DFT results

Calculations on NaLi11P4 (Pm-3m, no. 221) (temperature: 1000) with PET-MAD corrected by r2SCAN+rVV10, by classical dynamics yield an average linear CTE (300–1000 K, MD with a DFT-corrected MLIP) of 61.0 ×10⁻⁶ K⁻¹.